| Formula | Symmetry | System | Functional | Remark | Result |
|---|---|---|---|---|---|
| ZrTiSi2 | Cmmm | - | GGA-PBEsol | doubtful | Fermi-surface average of v_F 3.913 10⁵ m/s |
| CsCl-type AuLu | - | ε_biax = +2% in the (001) plane | r²SCAN | - | Fermi-surface average of v_F 7.630 10⁵ m/s; mean in-plane stress (negative in compression) 2.467 GPa |
| Bi2GaTl | P4/mmm, no. 123 | - | LDA | doubtful | Fermi-surface average of v_F 6.607 10⁵ m/s |
| CsCl-type MgRh | - | - | GGA-PBE | - | Fermi-surface average of v_F 6.058 10⁵ m/s |
| rock-salt YSb | Fm-3m | - | GGA-PBEsol | - | Fermi-surface average of v_F 7.383 10⁵ m/s |
| CdSnSe2 | P4/mmm, no. 123 | [001] axis strained uniaxially by -2.4% | r²SCAN | doubtful | Fermi-surface average of v_F 7.322 10⁵ m/s |
| ZnRhY2 | P4/mmm, no. 123 | ε_biax = -3% in the (001) plane | WC | doubtful | Fermi-surface average of v_F 3.503 10⁵ m/s; total energy per atom referenced to zero strain 14.53 meV atom⁻¹ |
| Co2P | Fm-3m, no. 225 | cell parameters taken from Ir2P | GGA-PBEsol | - | Fermi-surface average of v_F 3.319 10⁵ m/s; max. atomic spin moment m_s 0.000 μ_B |
| CdPt2Ca | Fm-3m, no. 225 | - | LDA (VWN) | - | Fermi-surface average of v_F 6.573 10⁵ m/s |
| InBSb2 | R3m, no. 160 | P = 1.5 GPa | GGA-PBEsol | doubtful | Fermi-surface average of v_F 4.988 10⁵ m/s |
| GaAgSeTe | P4mm, no. 99 | - | r²SCAN | - | Fermi-surface average of v_F 5.797 10⁵ m/s |
| AlMo | Cmmm, no. 65 | [100] axis strained uniaxially by +1.5% | r²SCAN | doubtful | Fermi-surface average of v_F 6.395 10⁵ m/s; total energy per atom referenced to zero strain 2.122 meV atom⁻¹ |
| HfRuN2 | P-6m2 | on the lattice of HfZrN2 | GGA-PBE | doubtful | Fermi-surface average of v_F 2.176 10⁵ m/s |
| L11 NiCu | R-3m | - | GGA-PBEsol | - | Fermi-surface average of v_F 3.495 10⁵ m/s; energy per atom referenced to the P4/mmm structure -38.06 meV atom⁻¹ |
| B2 NiTi | - | - | PW91 | doubtful | Fermi-surface average of v_F 3.338 10⁵ m/s |
| BiSnCu2 | P-6m2, no. 187 | - | RPBE | doubtful | Fermi-surface average of v_F 8.246 10⁵ m/s |